First-principles data

When (Al + F)-doped rutile TiO₂ (8-f.u. cell, 1 Ti replaced with Al, 1 O replaced with F) (most energetically favorable configuration examined, (101) film epitaxially constrained to the RuO₂ lattice, symmetry P1) is calculated with DFT-LDA (remark: not checked against measurements; for one orientation of the dopants), the strain energy relative to the unstrained cell is 9.9 meV per formula unit, the average in-plane stress (tensile positive) is -3.9 GPa, the basal-parameter misfit strain imposed on the film plane (+ tensile, − compressive) is -2.36 % and the in-plane misfit strain from the c lattice constant (tensile positive) is 5.59 %.

We ran CCSD(T)//PBE0-D3(BJ) on the gas-phase reaction In(triaz) → In + triaz (triaz: 1,3-diisopropyltriazenido) (remark: not checked against measurements; spin-orbit coupling is treated only roughly; the program warned about an electronic state) and found that its enthalpy of bond dissociation at 298 K is 332.6 kJ/mol.

When Fe on the Al site in alpha-alumina (charge-neutral, N↑ − N↓ = 5) is calculated with HSE06 hybrid DFT, the Fe self-force constant along the softest principal axis is 18.7 eV/Å², the intermediate principal on-site spring constant k_mid of iron is 23.3 eV/Å² and the on-site force constant of Fe along the stiffest direction is 23.3 eV/Å².

We ran RPBE + Boltzmann transport on hexagonal BaAg₅ [P6/mmm] (remark: the same calculation in r2SCAN missed its lab check) and found that its EMFP at 295 K, ∥ a (ρλ product / phonon-limited resistivity) is 6.28 nm, its λc at 295 K, electron mean free path from (ρλ)_c/ρph,c is 7.93 nm, its current-weighted electron mean free path along the a axis at 295 K is 7.44 nm and its electron mean free path along [001], weighted by contribution to the current, at 295 K is 8.39 nm.

We ran PBEsol on r²SCAN+rVV10 geometries on BaTiO₃ (perovskite) (coherent (001) layer, biaxial misfit strain um = +1%, Amm2 phase, pseudo-cubic axes ordered a ≤ b) (remark: not checked against measurements) and found that its average BEC of Ba along a is 2.82 e, its average Born effective charge of Ba along the b axis is 2.82 e, its average dynamical effective charge of barium in the c direction is 2.74 e, its average BEC of Ti along a is 5.80 e, its average Born effective charge of Ti along the b axis is 5.80 e and its average dynamical effective charge of titanium in the c direction is 6.87 e.

When (Al + F)-doped rutile TiO₂ (8-f.u. cell, 2 Ti replaced with Al, 2 O replaced with F) (most stable arrangement identified, unstressed, Cm (No. 8), ideal rutile frame with a ≤ b, mechanically clamped monodomain at 0 K) is calculated with r²SCAN+rVV10 with PBEsol's Born charges and ε∞ (remark: this method missed its lab check; undoped rutile TiO2 comes out much too soft), the average static dielectric constant is 49.6, the εa(0) is 41.6, the static dielectric constant along b is 41.6 and the static permittivity εc is 65.6.

We ran r2SCAN meta-GGA on interstitial Mo in amorphous GeSe₂ (net charge +2, mean of per-cell minimum-energy sites) (remark: this method missed its lab check; a learned potential made the glass; the guest binds to a flaw of the glass in some cells) and found that its nearest-neighbor distance of Mo is 2.37 Å.

When Ga on a lattice site next to a monovacancy in diamond cubic silicon (charge 0, spin 1/2, about Cs symmetry, nucleus: Si with 3 Si at 2.34 to 2.35 Å, with the most spin) is calculated with DD-PBE0 on HSE06 geometries, the spin density integrated over the atom's Voronoi cell is 0.467 electrons.